{"compound": "Cr3Al4", "space_group": "I4/mmm, No. 139", "system": "-2.4% biaxial strain in the (001) plane, other dimensions held", "method": "DFT-LDA", "net moment [μB per atom]": 0.24}
{"compound": "BaCu3O4", "space_group": "Cmmm, No. 65", "system": "+1.5% uniaxial strain along [001]", "method": "r2SCAN meta-GGA", "remark": "doubtful", "net moment [μB per atom]": 0.12}
{"compound": "Nb3Co2PtSi3", "space_group": "P3m1, No. 156", "method": "DFT-LDA", "net moment [μB per atom]": 0.00}
{"compound": "LaFeCo", "space_group": "Imma, No. 74", "method": "DFT (PBEsol)", "remark": "doubtful: it relaxed to a cell whose proportions differ from the given one's by over 8%", "net moment [μB per atom]": 0.75}